Simulation summary

We ran a photodiode's simulation (drift-diffusion, with G0W0's gap and AMSET on r2SCAN's bands) on K2Sn2O3 in I213 (wavelength: 580, thickness: 600, diameter: 10, bias: 0.5, gap: G0W0, bands: semilocal) and found that its photodiode quantum efficiency (QE) at 580 nm is 0.00 % and its efficiency-bandwidth product is 0.00 GHz.
We ran a photodiode's simulation (drift-diffusion, with HSE06's gap and AMSET on r2SCAN's bands) on Se8S in C2 (wavelength: 580, thickness: 500, diameter: 5, bias: 0, gap: HSE06, bands: semilocal) and found that its photodiode quantum efficiency (QE) at 580 nm is 99 % and its photodiode saturation current density is 2938.1 A/cm².